First-principles data

WSe2 in P-62c was studied in optB86b-vdW, where its magnetic moment equals 0.0 μB per atom.
Within r2SCAN, InNaF₄ in I4₁/amd is found to have a magnetic moment of 0.0 μB per atom.
CuEu in Pm3̄m was studied in r2SCAN, where its magnetic moment equals 3.7 μB per atom.
Cu₉Rb₂S₆ in Pm was studied in r2SCAN, where its magnetic moment equals 0.0 μB per atom.
CdRb₄O₃ in R3c was studied in r2SCAN, where its magnetic moment equals 0.0 μB per atom.
Ga₃Ni₁₂Mo₂Sr₂ in R3m was studied in r2SCAN, where its magnetic moment equals 0.0 μB per atom.
CsLiIr4Ge4 in P4/mmm was studied in PBE, where its magnetic moment equals 0.0 μB per atom.
Zn₂CsAs₂ in I4/mmm was studied in r2SCAN+rVV10, where its magnetic moment equals 0.0 μB per atom.
Within r2SCAN+rVV10, Li3AlSe3 in P1 is found to have a magnetic moment of 0.0 μB per atom.
Within r2SCAN, Al₄BaNaO₆N in F4̄3m is found to have a magnetic moment of 0.0 μB per atom.
Within r2SCAN, α-cadmium sulphate in Pmn2₁ is found to have a magnetic moment of 0.0 μB per atom.
Within r2SCAN, Li2Ba2LaP2 in R-3m is found to have a magnetic moment of 0.2 μB per atom.
polonium in Pm3̄m was studied in r2SCAN+rVV10, where its magnetic moment equals 0.0 μB per atom.
Within rev-vdW-DF2, 2H-lead(II) iodide is found to have a magnetic moment of 0.0 μB per atom.
Within PBEsol, TbNi2B6 in Immm (remark: 4f moments left out) is found to have a magnetic moment of 0.0 μB per atom.
Ta₂As in P4/nmm was studied in r2SCAN, where its magnetic moment equals 0.0 μB per atom.
Within r2SCAN+D4, PtTeS in P31c is found to have a magnetic moment of 0.0 μB per atom.
Within r2SCAN, Ga₃Nb₂Hf₃ in P6₃/mcm is found to have a magnetic moment of 0.0 μB per atom.
Within r2SCAN, NiSrF₆ in R3̄m is found to have a magnetic moment of 0.0 μB per atom.
sodium hexafluorohafnate in C2/c was studied in r2SCAN, where its magnetic moment equals 0.0 μB per atom.
Chevrel phase Mo₆InS₈ was studied in r2SCAN, where its magnetic moment equals 0.0 μB per atom.
VTa in R3̄m was studied in r2SCAN+rVV10, where its magnetic moment equals 0.0 μB per atom.
GeIBr in R3̄m was studied in HSE06+D3, where its magnetic moment equals 0.0 μB per atom.
rhombohedral cadmium titanium oxide was studied in r2SCAN, where its magnetic moment equals 0.0 μB per atom.
Al₂NiNd in Cmcm was studied in r2SCAN (remark: 4f moments left out), where its magnetic moment equals 0.0 μB per atom.
Pt₂BaCs in Pmmn was studied in PBE, where its magnetic moment equals 0.0 μB per atom.
Within r2SCAN+rVV10, AlLiCs₂Cl₆ in P3̄m1 is found to have a magnetic moment of 0.0 μB per atom.
dinickel silicide in Pnma was studied in r2SCAN, where its magnetic moment equals 0.0 μB per atom.
Au₂PdSm in I4/mmm was studied in r2SCAN (remark: 4f moments left out), where its magnetic moment equals 0.0 μB per atom.
Within r2SCAN+rVV10, CdLi₂Cl₄ in R3̄m is found to have a magnetic moment of 0.0 μB per atom.
Within r2SCAN+rVV10, LaB₄N₅ in Pmn2₁ is found to have a magnetic moment of 0.0 μB per atom.
La₂C₂Te in C2/m was studied in r2SCAN+rVV10, where its magnetic moment equals 0.0 μB per atom.